Computed values

crystal & space group & system & theory & remark & result \\
\hline
Ag2InBS4 & I-4 & +3% biaxial strain in the (001) plane, other dimensions held & WC & - & strain energy 16.79 meV atom⁻¹; average of the two in-plane principal stresses (tension taken as positive) 4.380 GPa \\
ZrB & Cmcm & - & optB86b-vdW & - & mean density of states in a window of roughly ±0.4 eV centred on E_F 0.662 states/eV per atom \\
B5PAs2Sb2 & Imm2, #44 & - & HSE06 & without LO-TO splitting & ω_max(Γ) 734 1/cm \\
Ti3Ag & Pm-3n, #223 & -1% biaxial strain in the (001) plane & r²SCAN & - & mean density of states in a window of roughly ±0.2 eV centred on E_F 1.088 states/eV per atom; strain energy 2.637 meV atom⁻¹; average of the two in-plane principal stresses (tension taken as positive) -2.588 GPa \\
RbGeAs & P3m1 & - & PBEsol+D3 & - & c33 53.83 GPa; c44 22.31 GPa; Voigt-Reuss-Hill Poisson ratio ν_VRH 0.261; longitudinal wave velocity of the polycrystalline aggregate 3.672 km/s; polycrystalline shear wave velocity 2.089 km/s; θ_D^el 228.4 K \\
In3AlSb2As2 & Pmm2 & - & MACE-MPA-0 (machine-learned potential) & - & bulk elastic modulus 47 GPa \\
AgAl2S3I & Cm & on the lattice of AgGa2S3I & DD-r²SCANH & - & theoretical E_g 3.68 eV \\
TiSi & P4/mmm, #123 & - & LDA & without LO-TO splitting & ω_max(Γ) 371 1/cm \\
Sr2IrGaN & P4/mmm & - & r²SCAN & - & mean density of states in a window of roughly ±0.2 eV centred on E_F 0.559 states/eV per atom; direction-averaged Drude plasma frequency 5.264 eV; free-carrier plasma energy in the ab plane 4.887 eV; c-axis Drude plasma frequency 5.948 eV; direction-averaged ρλ 11.67 10⁻¹⁶ Ω m²; (ρλ)_ab 14.04 10⁻¹⁶ Ω m² \\
PbSnSSe & R3m, #160 & - & GGA-PBEsol & - & frequency of the lowest Γ-point optical mode (negative values denote imaginary frequencies) 39.72 1/cm \\
TaV2SiC4 & P3m1 & - & PET-OMAD-S (machine-learned potential) & without LO-TO splitting & ω_max(Γ) 760 1/cm \\
Ti3Fe3Ir3In2Ga & Imm2, #44 & - & r²SCAN & - & formation energy from the elements -0.41 eV per atom \\
TiNiIn & P6_3/mmc, #194 & - & r²SCAN+rVV10 & - & cell volume per atom 15.4 Å3/atom \\
PtAg & P-3m1, #164 & on the lattice of AuAg & LDA & - & mean density of states in a window of roughly ±0.2 eV centred on E_F 0.923 states/eV per atom; Fermi velocity averaged over the Fermi surface 4.048 10⁵ m/s \\
Sc5Al3N8 & P4mm, #99 & - & PET-MAD-S 1.6 (machine-learned potential) & - & bulk elastic modulus 211 GPa \\
LiFeCl6 & P-1 & - & M08-SO & - & magnetic moment 0.00 μB/atom \\
CdIn2SiP4 & I-42m, #121 & - & HSE06 & - & formation energy from the elements -0.30 eV per atom \\
Pb5S2Se2Te & R3m, #160 & - & GGA-PBEsol & - & cell volume per atom 28.2 Å3/atom \\
Ba4SeTe3 & Cmmm, #65 & +1.6% biaxial strain in the (001) plane, other dimensions held & HSE06 & - & theoretical smallest valence-to-conduction band gap at the same k-point 2.412 eV \\
In5AlP4Sb2 & P3m1 & +1.5% uniaxial strain along [1-100], other dimensions held & r²SCAN & - & frequency of the lowest Γ-point optical mode (negative values denote imaginary frequencies) 27.14 1/cm \\
SnGe5C2 & R3m, #160 & +1.5% biaxial strain in the (0001) plane & HSE06 & - & cell volume per atom 19.1 Å3/atom \\
AgInSeS & Pm, #6 & - & HISS & doubtful & theoretical E_g 0.43 eV \\
BaAsPN4 & Cc, #9 & - & SCAN & doubtful: it includes the strain energy of another functional's geometry & formation energy from the elements -0.59 eV per atom \\
Sn3SSe3Te2 & P3m1 & on the lattice of Pt3SSe3Te2 & rVV10 & - & frequency of the lowest Γ-point optical mode (negative values denote imaginary frequencies) 39.37 1/cm \\